Simulation summary

Compound  System  Theory  Remark  Result
gas-phase reaction In(OEt)3 → In(OH)(OEt)2 + C2H4  -  PBE0-D3(BJ)  not checked against measurements  reaction enthalpy at 298 K 65.9 kJ mol⁻¹; entropy change of the reaction at 298 K and 1 bar 164 J/(mol K)
the gas-phase oxidative addition Rh(MeCp) + H2O → RhH(MeCp)(OH)  -  ωB97M-V//ωB97X-D3(BJ)  this method missed its lab check on transition metals' reaction enthalpies  enthalpy of reaction at 298 K -97.8 kJ mol⁻¹; ΔrG(100 °C, 1 bar) -37.1 kJ mol⁻¹; ΔrG(200 °C, 1 bar) -20.5 kJ mol⁻¹; ΔrG(300 °C, 1 bar) -4.1 kJ mol⁻¹; ΔrG(400 °C, 1 bar) 12.2 kJ mol⁻¹
gas-phase ligand exchange between SiH3N(CH3)2 and SiCl4 to form SiH2ClN(CH3)2 and SiHCl3  -  CCSD(T)//ωB97X-D3(BJ)  not checked against measurements  enthalpy of reaction at 298 K -27.8 kJ mol⁻¹
gas-phase reaction AlF → Al + F  -  optB88-vdW//PBE0-D3(BJ)  not checked against measurements  reaction enthalpy at 298 K 686.1 kJ mol⁻¹
gas-phase reaction SiH2Br2 → SiHBr + HBr  -  ωB97M-V//PBE0-D3(BJ)  -  reaction enthalpy at 298 K 262.8 kJ mol⁻¹; ΔrG (298 K, 1 bar) 218 kJ mol⁻¹; ΔrG (500 K, 1 bar) 187 kJ mol⁻¹; ΔrG (700 K, 1 bar) 156 kJ mol⁻¹
gas-phase ligand exchange Ti(N(CH3)2)4 + AlCl3 → Ti(N(CH3)2)3Cl + Al(N(CH3)2)Cl2  -  PBE0-D3(BJ)//ωB97X-D3(BJ)  not checked against measurements  enthalpy of reaction at 298 K -56.5 kJ mol⁻¹
gas-phase reaction Ge(OiPr)4 → GeH(OiPr)3 + Me2CO  -  ωB97M-V//PBE0-D3(BJ)  not checked against measurements  reaction enthalpy at 298 K 99.2 kJ mol⁻¹; ΔrG (298 K, 1 bar) 40 kJ mol⁻¹; ΔrG (500 K, 1 bar) -1 kJ mol⁻¹; ΔrG (700 K, 1 bar) -43 kJ mol⁻¹
gas-phase reaction Pd(hfac)2 + H2 → PdH(hfac) + Hhfac  hfac: hexafluoroacetylacetonato  ωB97M-V//PBE0-D3(BJ)  not checked against measurements  reaction enthalpy at 298 K 133.8 kJ mol⁻¹; ΔrG (298 K, 1 bar) 102 kJ mol⁻¹; ΔrG (500 K, 1 bar) 79 kJ mol⁻¹; ΔrG (700 K, 1 bar) 57 kJ mol⁻¹